First-principles data

We ran r2SCAN+U on Fe3LaBa2O8 [#123] and found that its avg. Bader vol. (Ba) is 21.5 Å3, its avg. Bader vol. (La) is 17.2 Å3, its avg. Bader vol. (Fe) is 8.6 Å3 and its avg. Bader vol. (O) is 12.9 Å3.
When SnBiCsBr6 [#149] is calculated with r2SCAN+rVV10, the avg. Bader vol. (Cs) is 40.9 Å3, the avg. Bader vol. (Bi) is 22.3 Å3, the avg. Bader vol. (Sn) is 23.9 Å3 and the avg. Bader vol. (Br) is 43.2 Å3.
When InCuTi2 [#139] is calculated with r2SCAN, the avg. Bader vol. (Ti) is 14.2 Å3, the avg. Bader vol. (Cu) is 15.7 Å3 and the avg. Bader vol. (In) is 22.4 Å3.
We ran r2SCAN+U on Rb2NiF6 [Fm-3m] and found that its avg. Bader vol. (Rb) is 24.5 Å3, its avg. Bader vol. (Ni) is 6.0 Å3 and its avg. Bader vol. (F) is 14.9 Å3.
We ran r2SCAN+U on MgFe2P2O8 [#1] and found that its avg. Bader vol. (Mg) is 5.2 Å3, its avg. Bader vol. (Fe) is 10.7 Å3, its avg. Bader vol. (P) is 2.7 Å3 and its avg. Bader vol. (O) is 14.6 Å3.
When potassium hexafluoromanganate [#186] is calculated with r2SCAN+U, the avg. Bader vol. (K) is 18.3 Å3, the avg. Bader vol. (Mn) is 6.1 Å3 and the avg. Bader vol. (F) is 14.4 Å3.
When PtIrHf [#63] is calculated with r2SCAN, the avg. Bader vol. (Hf) is 11.7 Å3, the avg. Bader vol. (Ir) is 19.7 Å3 and the avg. Bader vol. (Pt) is 17.7 Å3.
We ran r2SCAN+rVV10 on Pu2NpRb2Se6 [#12] and found that its avg. Bader vol. (Rb) is 29.6 Å3, its avg. Bader vol. (Np) is 20.6 Å3, its avg. Bader vol. (Pu) is 21.7 Å3 and its avg. Bader vol. (Se) is 38.7 Å3.
We ran r2SCAN on Al2NiTa3N [#227] and found that its avg. Bader vol. (Ta) is 15.5 Å3, its avg. Bader vol. (Ni) is 20.2 Å3, its avg. Bader vol. (Al) is 9.3 Å3 and its avg. Bader vol. (N) is 9.6 Å3.
We ran r2SCAN on Ga8Zn3La3 [#12] and found that its avg. Bader vol. (La) is 22.5 Å3, its avg. Bader vol. (Zn) is 17.7 Å3 and its avg. Bader vol. (Ga) is 20.2 Å3.
We ran r2SCAN on NiUS3 [Pnma] and found that its avg. Bader vol. (Ni) is 10.9 Å3, its avg. Bader vol. (U) is 18.4 Å3 and its avg. Bader vol. (S) is 21.3 Å3.
We ran r2SCAN+U on Pd3CoO6 [#65] and found that its avg. Bader vol. (Co) is 9.7 Å3, its avg. Bader vol. (Pd) is 12.7 Å3 and its avg. Bader vol. (O) is 10.3 Å3.
When SnLa3O [#12] is calculated with r2SCAN+rVV10, the avg. Bader vol. (La) is 27.0 Å3, the avg. Bader vol. (Sn) is 44.1 Å3 and the avg. Bader vol. (O) is 13.2 Å3.
We ran r2SCAN+U on SnMnBi2O6 [#146] and found that its avg. Bader vol. (Bi) is 18.8 Å3, its avg. Bader vol. (Mn) is 10.2 Å3, its avg. Bader vol. (Sn) is 10.3 Å3 and its avg. Bader vol. (O) is 13.5 Å3.
When UAs2 [Pnma] is calculated with r2SCAN, the avg. Bader vol. (U) is 20.4 Å3 and the avg. Bader vol. (As) is 23.0 Å3.
When MoCd2LiF8 [#65] is calculated with r2SCAN+U, the avg. Bader vol. (Li) is 3.4 Å3, the avg. Bader vol. (Cd) is 14.3 Å3, the avg. Bader vol. (Mo) is 13.0 Å3 and the avg. Bader vol. (F) is 15.0 Å3.
When GaTi3 [#139] is calculated with r2SCAN, the avg. Bader vol. (Ti) is 14.3 Å3 and the avg. Bader vol. (Ga) is 22.7 Å3.
When BaNiP2O8 [#12] is calculated with r2SCAN+U, the avg. Bader vol. (Ba) is 24.5 Å3, the avg. Bader vol. (Ni) is 6.5 Å3, the avg. Bader vol. (P) is 2.9 Å3 and the avg. Bader vol. (O) is 14.3 Å3.
When BaErCuSe3 [Cmcm] is calculated with r2SCAN+rVV10, the avg. Bader vol. (Ba) is 26.3 Å3, the avg. Bader vol. (Er) is 15.2 Å3, the avg. Bader vol. (Cu) is 14.3 Å3 and the avg. Bader vol. (Se) is 31.5 Å3.
When TmPS [#62] is calculated with r2SCAN, the avg. Bader vol. (Tm) is 13.8 Å3, the avg. Bader vol. (P) is 20.0 Å3 and the avg. Bader vol. (S) is 23.3 Å3.
We ran r2SCAN on TaNbCo2Sn2 [Pm] and found that its avg. Bader vol. (Ta) is 15.9 Å3, its avg. Bader vol. (Nb) is 15.5 Å3, its avg. Bader vol. (Co) is 15.5 Å3 and its avg. Bader vol. (Sn) is 20.8 Å3.
When PaCe2Rb2Se6 [#12] is calculated with r2SCAN+rVV10, the avg. Bader vol. (Rb) is 29.8 Å3, the avg. Bader vol. (Ce) is 21.6 Å3, the avg. Bader vol. (Pa) is 21.6 Å3 and the avg. Bader vol. (Se) is 40.6 Å3.
When TiZnBaF7 [#14] is calculated with r2SCAN+U, the avg. Bader vol. (Ba) is 23.5 Å3, the avg. Bader vol. (Zn) is 8.5 Å3, the avg. Bader vol. (Ti) is 8.0 Å3 and the avg. Bader vol. (F) is 13.4 Å3.
When AmI2 [P21/c] is calculated with r2SCAN+rVV10, the avg. Bader vol. (Am) is 25.2 Å3 and the avg. Bader vol. (I) is 45.9 Å3.
When Ga8Fe4Sc [#139] is calculated with r2SCAN, the avg. Bader vol. (Sc) is 11.8 Å3, the avg. Bader vol. (Fe) is 12.8 Å3 and the avg. Bader vol. (Ga) is 15.5 Å3.
We ran r2SCAN+U on GaMnCoO4 [#91] and found that its avg. Bader vol. (Co) is 11.3 Å3, its avg. Bader vol. (Mn) is 7.8 Å3, its avg. Bader vol. (Ga) is 7.0 Å3 and its avg. Bader vol. (O) is 12.1 Å3.
When PuPdCl6 [#12] is calculated with r2SCAN+rVV10, the avg. Bader vol. (Pd) is 16.5 Å3, the avg. Bader vol. (Pu) is 18.6 Å3 and the avg. Bader vol. (Cl) is 29.5 Å3.
We ran r2SCAN+rVV10 on La6CaSe8 [#225] and found that its avg. Bader vol. (Ca) is 13.7 Å3, its avg. Bader vol. (La) is 23.2 Å3 and its avg. Bader vol. (Se) is 36.1 Å3.
We ran r2SCAN+rVV10 on C19H20O4 [#1] and found that its avg. Bader vol. (C) is 8.8 Å3, its avg. Bader vol. (H) is 6.4 Å3 and its avg. Bader vol. (O) is 16.9 Å3.
We ran r2SCAN on Ru2NiCoLa8 [#10] and found that its avg. Bader vol. (La) is 31.3 Å3, its avg. Bader vol. (Co) is 29.1 Å3, its avg. Bader vol. (Ni) is 30.7 Å3 and its avg. Bader vol. (Ru) is 34.4 Å3.
When Ti2IrGa [Cmmm] is calculated with r2SCAN, the avg. Bader vol. (Ti) is 10.3 Å3, the avg. Bader vol. (Ir) is 22.8 Å3 and the avg. Bader vol. (Ga) is 17.1 Å3.
We ran r2SCAN on Pt2Ni2GeSi [#99] and found that its avg. Bader vol. (Ni) is 10.6 Å3, its avg. Bader vol. (Pt) is 18.2 Å3, its avg. Bader vol. (Ge) is 11.9 Å3 and its avg. Bader vol. (Si) is 9.2 Å3.